Crystal  Symmetry  System  Method  Result
NbCo7  Fm-3m  neutral cobalt vacancy (V_Co) (next to 12 Co), supercell of 32 atoms  PBEsol+DMFT  largest persistent d-electron local moment in the paramagnet 0.639 μB; highest instantaneous on-site magnetic moment of the d electrons 1.733 μB
HfTi2O6  P1  neutral oxygen vacancy (V_O) (site 3 of 6), supercell of 36 atoms  r²SCAN+rVV10  total magnetic moment per cell 2 μB; highest spin magnetic moment among all atomic sites 0.488 μB